* cubic ZrRh₃(111)/hexagonal MoS₂(0001) stack: r²SCAN+rVV10 (remark: this method failed a lab check: work of separation) work of interfacial separation 1.97 J m-2
* R-3c Al2O3(0001) on R-3m CaGa2As2(10-14): r²SCAN+rVV10 work of interfacial separation 1.41 J m-2, shortest interatomic distance across the interface 2.29 Å, dipole-induced potential shift at the interface -1.27 eV
* cubic CdSe(100)/cubic BaSnO₃(100) heterostructure, lattice match 3: r²SCAN+rVV10 with HSE06 band edges hole barrier from CdSe into BaSnO₃ 1.72 eV, electron barrier from BaSnO₃ into CdSe 0.526 eV
* orthorhombic ScGe₂(010)/α-W(111) stack, lattice match 4: r²SCAN+rVV10 work of interfacial separation 4.39 J m-2, shortest interatomic distance across the interface 2.48 Å, work function of ScGe₂ minus that of W 0.864 eV
* fcc Pd(111)/trigonal SiO₂(011̄1) stack: r²SCAN+rVV10 shortest interatomic distance across the interface 2.13 Å, dipole-induced potential shift at the interface -0.267 eV
* P63/mmc Ti2AlC(0001) on P63mc ZnO(10-10): r²SCAN+rVV10 with HSE06 band edges (remark: this method failed a lab check: a barrier's change between two metals on one substrate) Schottky barrier Φn 0.0208 eV, Schottky barrier Φp 2.50 eV
* rhombohedral B₆As(101̄1)/cubic Si(110) stack: r²SCAN+rVV10 work of interfacial separation 4.13 J m-2, shortest interatomic distance across the interface 1.99 Å, dipole-induced potential shift at the interface 0.776 eV
* Co₃Zr deposited on a-HfO₂: r2SCAN meta-GGA (remark: a learned potential made the glass; this method failed a lab check: effective work function on HfO₂) effective gate work function φm,eff 3.83 eV
* rhombohedral CaSnF₆(011̄2)/cubic ZnSe(110) heterostructure: r²SCAN+rVV10 with HSE06 band edges hole barrier from CaSnF₆ into ZnSe -5.49 eV, electron barrier from ZnSe into CaSnF₆ 0.138 eV
* In₀.₅₆₂₅Ga₀.₄₃₇₅As/In₀.₆₂₅Al₀.₃₇₅As heterojunction on InP(001): HSE06 + spin-orbit coupling electron barrier from In₀.₅₆₂₅Ga₀.₄₃₇₅As into In₀.₆₂₅Al₀.₃₇₅As 0.374 eV, hole barrier from In₀.₅₆₂₅Ga₀.₄₃₇₅As into In₀.₆₂₅Al₀.₃₇₅As 0.174 eV, theoretical band gap of In₀.₅₆₂₅Ga₀.₄₃₇₅As 0.601 eV, theoretical band gap of In₀.₆₂₅Al₀.₃₇₅As 1.15 eV
* cubic BN(100)/cubic BaSnO₃(100) stack: r²SCAN+rVV10 work of interfacial separation 2.73 J m-2, shortest interatomic distance across the interface 1.37 Å, dipole-induced potential shift at the interface 0.360 eV
* double-layer Mg₂Al₂Te₅: r²SCAN+rVV10 (remark: this method failed a lab check: work of separation) interlayer separation energy 0.229 J m-2